With r2SCAN+rVV10, we obtain for a shorted capacitor of wurtzite Al0.67Sc0.33N (0001) between Al(111) electrodes (8 cation planes thick, ordered alloy with zigzag chains of the rarer cation, fcc Al strained to fit the film, abrupt single-domain model, with 1/3 H added for each outermost cation at its top interface, polarized away from the top interface) (remark: not checked against measurements; an electrode reconstructed; an electrode reconstructed in the reference capacitor; includes any change in the interface's reconstruction) an energy change from the stoichiometric interface (relative to H2 at 0 K, uncorrected) of 0.04 eV per H added.
With LDA on r2SCAN+rVV10 geometries, we obtain for a short-circuited Mo(110)/Hf$_{0.5}$Zr$_{0.5}$O$_2$(001)/Mo(110) capacitor with a polar Pca2_1 film (8 cation planes thick, ordered alloy, bcc Mo strained to fit the film, abrupt single-domain model, polarization counted from cubic fluorite, with 1/2 H added for each outermost cation at its top interface, polarized toward the top interface) (remark: not checked against measurements; includes any change in the interface's reconstruction) an energy change from the stoichiometric interface (relative to H2 at 0 K, uncorrected) of -0.91 eV per H added.
With r2SCAN+rVV10, we obtain for a shorted capacitor of polar (Pca21) Hf0.5Zr0.5O2 (001) between W(110) electrodes (8 cation planes thick, ordered alloy, bcc W strained to fit the film, abrupt single-domain model, polarization counted from cubic fluorite, with 1/2 H added for each outermost cation at its top interface, polarized toward the top interface) (remark: not checked against measurements; includes any change in the interface's reconstruction) an energy change from the stoichiometric interface (relative to H2 at 0 K, uncorrected) of -0.67 eV per H added.